Calculated properties

Crystal & Space group & Theory & Remark & Result \\
\hline
orthorhombic Ga3AlSbAs3 & Pmm2, #25 & PBEsol & - & shear modulus (Hill average) 38.29 GPa; Young's modulus (Hill average) 95.75 GPa; Poisson's ratio (Hill average) 0.250; Vickers hardness (empirical estimate) 5.782 GPa; longitudinal speed of sound in a polycrystal 4.791 km/s \\
orthorhombic Al2CoRh3Ni2 & Fmmm, #69 & PET-OMat-S (machine-learned potential) & - & shear modulus (Hill average) 71.37 GPa; Young's modulus (Hill average) 190.3 GPa; highest zone-centre vibration of the computed cell 359.7 cm⁻¹; Poisson's ratio (Hill average) 0.333; longitudinal speed of sound in a polycrystal 5.684 km/s; transverse speed of sound in a polycrystal 2.844 km/s \\
trigonal Cd2SeTe & P3m1, #156 & r2SCAN & - & shear modulus (Hill average) 14.13 GPa; Young's modulus (Hill average) 38.28 GPa; elastic constant C11 63.86 GPa; elastic constant C12 36.42 GPa; elastic constant C13 30.23 GPa \\
HfYB4 & Pmmm & SevenNet-l3i5 (machine-learned potential) & - & shear modulus (Hill average) 147.8 GPa; Young's modulus (Hill average) 359.0 GPa; Poisson's ratio (Hill average) 0.214; longitudinal speed of sound in a polycrystal 7.186 km/s; transverse speed of sound in a polycrystal 4.332 km/s; elastic Debye temperature 642.9 K \\
rhombohedral In4GaP3Sb2 & R3m, #160 & PBEsol & - & shear modulus (Hill average) 24.31 GPa; Young's modulus (Hill average) 63.51 GPa; elastic constant C11 86.66 GPa; elastic constant C12 39.43 GPa; elastic constant C13 33.20 GPa; elastic constant C33 107.9 GPa \\
trigonal In2Ga4PBi5 & P3m1, #156 & PBEsol & - & shear modulus (Hill average) 19.17 GPa; Young's modulus (Hill average) 50.10 GPa; elastic constant C11 68.99 GPa; elastic constant C12 33.35 GPa; elastic constant C13 24.27 GPa; elastic constant C33 87.28 GPa \\
trigonal TiAs2O6Br2 & P-3, #147 & r2SCAN+D3(BJ) & - & shear modulus (Hill average) 34.73 GPa; Young's modulus (Hill average) 86.73 GPa; elastic constant C11 135.1 GPa; elastic constant C12 39.84 GPa; elastic constant C13 40.48 GPa; elastic constant C33 55.72 GPa \\
trigonal Hg3Zn5S8 & P3m1, #156 & PET-OMat-S (machine-learned potential) & - & shear modulus (Hill average) 24.51 GPa; Young's modulus (Hill average) 64.61 GPa; elastic constant C11 88.39 GPa; elastic constant C12 43.97 GPa; elastic constant C13 38.54 GPa; elastic constant C33 116.9 GPa \\
CsRbCa2AsSb & P4mm & PBEsol & - & shear modulus (Hill average) 10.44 GPa; Young's modulus (Hill average) 26.53 GPa; elastic constant C11 41.84 GPa; elastic constant C12 5.63 GPa; elastic constant C13 12.51 GPa \\
monoclinic ZnHgTeSe & Cm, #8 & PBEsol & - & shear modulus (Hill average) 18.73 GPa; Young's modulus (Hill average) 50.03 GPa; Poisson's ratio (Hill average) 0.336; longitudinal speed of sound in a polycrystal 3.288 km/s; transverse speed of sound in a polycrystal 1.636 km/s; elastic Debye temperature 179.9 K \\
monoclinic ZrSiC2 & Cm, #8 & PBEsol & - & shear modulus (Hill average) 61.83 GPa; Young's modulus (Hill average) 166.3 GPa; Poisson's ratio (Hill average) 0.345; longitudinal speed of sound in a polycrystal 7.291 km/s; transverse speed of sound in a polycrystal 3.549 km/s; elastic Debye temperature 516.8 K \\
hexagonal Mg3PtGa3Ge2 & P-62m, #189 & PET-OMAD-S (machine-learned potential) & - & shear modulus (Hill average) 30.37 GPa; Young's modulus (Hill average) 80.70 GPa; elastic constant C11 115.7 GPa; elastic constant C12 60.95 GPa; elastic constant C13 57.47 GPa; elastic constant C33 122.6 GPa \\
CsRbLi2Cl4 & Amm2 & PET-OMat-S (machine-learned potential) & - & shear modulus (Hill average) 8.29 GPa; Young's modulus (Hill average) 21.36 GPa; highest zone-centre vibration of the computed cell 351.3 cm⁻¹; Poisson's ratio (Hill average) 0.289; longitudinal speed of sound in a polycrystal 3.237 km/s; transverse speed of sound in a polycrystal 1.765 km/s \\
tetragonal CsNaCdSe2 & I-4m2, #119 & PET-OMat-S (machine-learned potential) & - & shear modulus (Hill average) 9.26 GPa; Young's modulus (Hill average) 23.70 GPa; elastic constant C11 41.41 GPa; elastic constant C12 8.66 GPa; elastic constant C13 8.82 GPa; elastic constant C33 28.20 GPa \\
tetragonal BaAu2Ga2 & I4/mmm, #139 & PET-OMat-S (machine-learned potential) & - & shear modulus (Hill average) 15.88 GPa; Young's modulus (Hill average) 43.52 GPa; elastic constant C11 85.94 GPa; elastic constant C12 44.22 GPa; elastic constant C13 42.77 GPa; elastic constant C33 72.97 GPa \\
AgSiSb & R3m & PBEsol & - & shear modulus (Hill average) 17.84 GPa; Young's modulus (Hill average) 47.63 GPa; elastic constant C11 73.83 GPa; elastic constant C12 17.32 GPa; elastic constant C13 24.69 GPa \\
monoclinic Na2TlInI4 & P2/m, #10 & MACE-MPA-0 (machine-learned potential) & - & shear modulus (Hill average) 6.27 GPa; Young's modulus (Hill average) 16.49 GPa; Poisson's ratio (Hill average) 0.315; longitudinal speed of sound in a polycrystal 2.256 km/s; transverse speed of sound in a polycrystal 1.173 km/s; elastic Debye temperature 114.5 K \\
monoclinic Zn3SeTeS & Cc, #9 & SevenNet-0+D3(BJ) (machine-learned potential) & - & shear modulus (Hill average) 16.56 GPa; Young's modulus (Hill average) 45.57 GPa; highest zone-centre vibration of the computed cell 250.8 cm⁻¹; energy of mixing from Zn3SeTe2 and Zn3SeS2 in the Cc structure 23.26 meV/atom; Poisson's ratio (Hill average) 0.376; longitudinal speed of sound in a polycrystal 4.015 km/s \\
monoclinic CaMg5N4 & C2, #5 & PBEsol & - & shear modulus (Hill average) 63.61 GPa; Young's modulus (Hill average) 159.0 GPa; highest zone-centre vibration of the computed cell 563.9 cm⁻¹; energy of mixing from Ca3N2 and Mg3N2 in the R-3c structure 21.15 meV/atom; Poisson's ratio (Hill average) 0.250; longitudinal speed of sound in a polycrystal 8.250 km/s \\
HfTi2Ru3Fe3Ge3 & Imm2 & PBEsol & - & shear modulus (Hill average) 113.3 GPa; Young's modulus (Hill average) 292.6 GPa; highest zone-centre vibration of the computed cell 302.0 cm⁻¹; energy of mixing from TiRuFeGe and HfRuFeGe in the F-43m structure 7.021 meV/atom; Poisson's ratio (Hill average) 0.291; longitudinal speed of sound in a polycrystal 6.159 km/s \\
rhombohedral AuInS2 & R-3m, #166 & PBEsol & - & shear modulus (Hill average) 14.61 GPa; Young's modulus (Hill average) 40.85 GPa; elastic constant C11 74.61 GPa; elastic constant C12 36.33 GPa; elastic constant C13 57.23 GPa \\
rhombohedral Ga2ZnGeO6 & R3, #146 & SevenNet-0 (machine-learned potential) & - & shear modulus (Hill average) 63.44 GPa; Young's modulus (Hill average) 170.7 GPa; elastic constant C11 318.4 GPa; elastic constant C12 164.8 GPa; elastic constant C13 105.8 GPa; elastic constant C33 284.1 GPa \\
trigonal GaAlWO6 & P-31c, #163 & MACE-MPA-0 (machine-learned potential) & - & shear modulus (Hill average) 87.29 GPa; Young's modulus (Hill average) 226.0 GPa; elastic constant C11 341.3 GPa; elastic constant C12 144.3 GPa; elastic constant C13 111.4 GPa; elastic constant C33 258.7 GPa \\
monoclinic Cu2CdSnS2Se2 & C2, #5 & PET-OMat-S (machine-learned potential) & - & shear modulus (Hill average) 21.52 GPa; Young's modulus (Hill average) 57.39 GPa; highest zone-centre vibration of the computed cell 301.7 cm⁻¹; Poisson's ratio (Hill average) 0.333; longitudinal speed of sound in a polycrystal 4.094 km/s; transverse speed of sound in a polycrystal 2.047 km/s \\
orthorhombic Cd2Hg3S3Se2 & Imm2, #44 & PBEsol & - & shear modulus (Hill average) 15.37 GPa; Young's modulus (Hill average) 42.30 GPa; Poisson's ratio (Hill average) 0.376; longitudinal speed of sound in a polycrystal 3.373 km/s; transverse speed of sound in a polycrystal 1.505 km/s; elastic Debye temperature 169.7 K \\
monoclinic Y2PtGa3 & Cm, #8 & PET-OMAD-S (machine-learned potential) & - & shear modulus (Hill average) 42.10 GPa; Young's modulus (Hill average) 109.5 GPa; Poisson's ratio (Hill average) 0.300; longitudinal speed of sound in a polycrystal 4.209 km/s; transverse speed of sound in a polycrystal 2.249 km/s; elastic Debye temperature 278.6 K \\
trigonal MoGaN2 & P3m1, #156 & PET-MAD-S 1.6 (machine-learned potential) & - & shear modulus (Hill average) 97.79 GPa; Young's modulus (Hill average) 255.9 GPa; elastic constant C11 332.7 GPa; elastic constant C12 130.7 GPa; elastic constant C13 149.3 GPa; elastic constant C33 533.8 GPa \\
K2MgCdAs2 & P-4m2 & PET-OMAD-S (machine-learned potential) & - & shear modulus (Hill average) 17.97 GPa; Young's modulus (Hill average) 44.34 GPa; elastic constant C11 66.49 GPa; elastic constant C12 9.80 GPa; elastic constant C13 14.88 GPa; elastic constant C33 41.45 GPa \\
monoclinic CsNa2Sc3Se6 & Cm, #8 & PBEsol & - & shear modulus (Hill average) 20.43 GPa; Young's modulus (Hill average) 52.85 GPa; Poisson's ratio (Hill average) 0.293; longitudinal speed of sound in a polycrystal 4.020 km/s; transverse speed of sound in a polycrystal 2.174 km/s \\
trigonal Al2AsSb & P3m1, #156 & PET-MAD-S 1.6 (machine-learned potential) & - & shear modulus (Hill average) 32.34 GPa; Young's modulus (Hill average) 81.95 GPa; elastic constant C11 103.0 GPa; elastic constant C12 39.59 GPa; elastic constant C13 28.82 GPa; elastic constant C33 127.5 GPa \\
Sc2Te3 & R-3 & PBEsol & - & shear modulus (Hill average) 25.99 GPa; Young's modulus (Hill average) 63.45 GPa; elastic constant C11 68.67 GPa; elastic constant C12 19.84 GPa; elastic constant C13 24.11 GPa; elastic constant C33 67.59 GPa \\
orthorhombic Mn7S3Te4 & Imm2, #44 & MACE-MPA-0 (machine-learned potential) & not the ground state & shear modulus (Hill average) 13.94 GPa; Young's modulus (Hill average) 36.86 GPa; Poisson's ratio (Hill average) 0.322; longitudinal speed of sound in a polycrystal 3.574 km/s; transverse speed of sound in a polycrystal 1.830 km/s; elastic Debye temperature 200.4 K \\